First-principles data

Compound & Space group & Case & Functional & Remark & Result \\
\hline
molybdenum vacancy near the interface of h-BN on monolayer MoS₂ & - & 3.1 Å into the monolayer MoS2 from interface 2, at a site bonded to 6 S & HSE06+D3(BJ) & one site in one model; includes a wider rearrangement of the stack; the carrier is trapped on other atoms nearby; not converged with the cell's size; a broken-symmetry spin state; this method missed its lab check & 1D configuration coordinate offset ΔQ, charge states -1/-2 1.8 amu^½ Å \\
solid Os(C10H22N2)O2 (C10H22N2 has SMILES CC(C)(C)[N-]CC[N-]C(C)(C)C) & - & molecular crystal, space group Pbcn, 4 formula units per primitive cell & r²SCAN+rVV10//rev-vdW-DF2 & the same calculation in rev-vdW-DF2 missed its lab check on differences between like compounds & sublimation energy at 0 K without ZPE 126.0 kJ/mol; enthalpy of sublimation at 298 K 121.1 kJ/mol \\
Si on C's site near the interface of SiO2 on the polar faces of 4H-SiC (model 3) & - & 3.8 Å into the 4H-SiC from interface 1, the Si face, (0001), of 4H-SiC against SiO2, at a site bonded to 4 Si & HSE06 & one site in one model; this method missed its lab check & effective correlation energy U for defect charge q = +1 0.61 eV \\
3C-SiC & F-43m & C on Si's site next to interstitial H, 3C polytype, charge 0, spin 1/2, about C3v symmetry, nucleus: C with 1 H at 1.09 Å and 3 Si at 1.85 Å, 2.74 Å from the atom with the most spin & HSE06 & - & A_iso(¹³C) 43.9 MHz; ¹³C anisotropic hyperfine parameter b (A∥ = a + 2b) 4.76 MHz; Voronoi atomic spin population ρ 0.039 electrons; local s-channel spin population (PAW-sphere projection) 0.007 electrons; atomic p spin population ρp (PAW sphere) 0.025 electrons \\
Ga-substituted ScSi(010) (Sc-terminated, one Sc → Ga, site depth 4.8 Å) & - & axes c < a < b & BEEF-vdW on rescaled rev-vdW-DF2 geometries & the same calculation in rev-vdW-DF2 missed its lab check on pure metals; run without spin, though it may be magnetic & substitutional impurity formation energy (μ_Ga set by gaseous GaH₃ minus 3/2 H₂, μ_Sc by bulk solid Sc) 1.47 eV \\
indium zinc oxide (amorphous, 1 In per 3 Zn) & - & In atom (bonded to 5 O; to 6 O without the defect; 2.38 Å from the defect) at an O vacancy holding one H (charge +1; as H on metal; the missing O was bonded to 1 In and 3 Zn; nearest metals Zn at 2.0 Å, Zn at 2.1 Å, In at 2.4 Å, Zn at 2.8 Å and Zn at 3.4 Å) & r2SCAN & not checked against measurements; a learned potential made the glass; without the cell's charged background, about 0.2 eV higher per unit of positive charge; with the core hole its sign may differ & initial-state contribution to the In 1s binding energy shift from the average over In atoms in the defect-free film 0.10 eV; In 1s BE shift (initial state only, same atom, defective minus pristine) 0.47 eV \\
low-density a-InGaZnO₄ (5.53 g/cm³) with interstitial H & - & 168-atom sample no. 8, Fermi level at the conduction band minimum, against ½H2 & HSE06 (relaxed in HSE06) & a learned potential made the glass; the activation energy is too high, to judge by measurements & combined formation (lowest) and long-range migration energy, E_f + Eb, in the +1 charge state 0.43 eV \\
indium gallium oxide (amorphous, 1 In per 1 Ga) & - & Ga atom (with a share of the trapped electrons; neighbours O at 1.89, 1.89, 2.02 and 2.16 Å; nearest metal In at 2.72 Å; 1.71 Å from the defect) at an O vacancy holding one H (charge -1; as H on metal; the missing O was bonded to 1 In and 3 Ga; nearest metals In at 1.5 Å, Ga at 1.7 Å, Ga at 2.1 Å, Ga at 2.7 Å and Ga at 3.0 Å) & r²SCAN ΔSCF & not checked against measurements; a learned potential made the glass; metals trap two of the electrons, and in HSE06 such forms are almost never as stable as charge +1; includes a lasting rearrangement of the glass; without the cell's charged background, about 0.2 eV higher per unit of positive charge & EB(Ga 2p) − ⟨EB(Ga 2p, defect-free film)⟩ -0.47 eV \\
hydroxylated (101) face of α-cristobalite SiO₂ with 4.9 OH nm⁻² present as single silanols & - & band of the Si-O stretch of OH bonded to Si (mixed with the bend of OH bonded to Si; motion of the slab's own bonds; the lower in wavenumber of 2 such; one mode per cell) at the reacting site before the step Ga-O-H* + HfCl4 → Ga-O-HfCl3* + HCl (earlier: GaMe3 binds at O-H and loses Me as CH4, then H2O replaces the grafted group's Me with OH, releasing CH4 (twice)), 1.6 nm² cell & PBEsol & not checked against measurements; another conformer than in r2SCAN+rVV10 & infrared intensity per cell for polarization perpendicular to the surface 23 km/mol \\
α-Al2O3 & R-3c & interstitial F, charge +1, no free-carrier scattering, averaged over directions & PBEsol (partly with r²SCAN force constants) + T-matrix and Boltzmann transport & the same calculation in r2SCAN missed its lab check on dopants that give free carriers; the defect's scattering is probably a little low; may not be converged in the phonon mesh & defect density required to reduce the lattice thermal conductivity by 10% at 300 K 3.2e+19 cm^-3; defect density required to reduce the lattice thermal conductivity by 50% at 300 K 4.6e+20 cm^-3 \\
diamond(111), with one H on each top C atom, after adsorbing 1.1 O per nm² & - & 0.88 nm² cell & HSE06//r²SCAN+rVV10 & r2SCAN+rVV10 missed its lab check on level shifts & vacuum potential energy step change from the unmodified surface, relative to the deep-slab potential 0.15 eV \\
2H-MoS₂ & - & C dopant on a S site paired with a W dopant on a Mo site, 2H polytype, at the measured lattice, charge 0, atom: Mo with 1 C at 2.02 Å and 5 S at 2.41 to 2.44 Å, 2.0 Å from the defect & HSE06 ΔSCF on r²SCAN geometries & such values missed their lab check, which had only other elements & Mo 3d core-level shift relative to the perfect crystal -0.16 eV \\
the transition state for diffusion of F into the Mo(100) surface & - & the most weakly bound atom of an adsorbed layer of 10.1 F atoms/nm² (8 per cell), with the others left on the surface, between its most stable site on the surface and that up to 2.15 Å deep & rev-vdW-DF2 & the saddle leads to a state with another adatom moved & lower of the two F vibrational frequencies perpendicular to the path (host atoms fixed) 309 cm-1; F vibrational frequency (higher of two transverse modes, frozen lattice) 454 cm-1 \\
reaction Ir(CH2CHCHCH2)(Cp)* → Ir(CH2CHCCH2)(Cp)* + H* on Ir(211) precovered with 1.6 (Cp) per nm² & - & 1.82 nm² cell & rev-vdW-DF2 & this method missed its lab check on clean surfaces' barriers & forward activation barrier from the adsorbed reactant 0.88 eV; transition-state energy relative to the gas-phase reactant -2.92 eV \\
amorphous In-Ga oxide (In:Ga = 3:1) & - & O atom (bonded to 2 In and 2 Ga; 3.88 Å from the defect) at two interstitial H from a split H2 (charge 0; as one H on metal and a hydroxyl; the metals nearest to either H are In at 1.9 Å, In at 2.4 Å, Ga at 2.4 Å, In at 2.5 Å and In at 2.9 Å) & r2SCAN & not checked against measurements; a learned potential made the glass; with the core hole its sign may differ & initial-state contribution to the O 1s binding energy shift from the average over O atoms in the defect-free film 0.39 eV; O 1s BE shift (initial state only, same atom, defective minus pristine) -0.09 eV \\
Sn–O bond cleavage in Sn(CH₃)₂(OH)-OSn(OH)₂CH₃ (tin-oxo photoresist cluster model) by H₃PO₄ in aqueous solution & - & 3 further explicit waters, etchant at 1 mol/L, a path on which the metal first binds the new group & ωB97M-V/SMD//B3LYP-D4 & this method missed its lab check; rough, as its top isn't a saddle; the metal has fewer neighbors than in many solids, so may react far more easily than its film; the metal may hold too few waters; ωB97M-V's barriers on metals are below measured ones; forms with a further bridge, which can be much lower, were left out & Gibbs free energy barrier at 25 °C (largest rise from the reactants or any preceding minimum) 31.8 kJ/mol; log10 of the pseudo-first-order Eyring rate constant per bond in s⁻¹ at 25 °C and 1 mol/L etchant 7.2 \\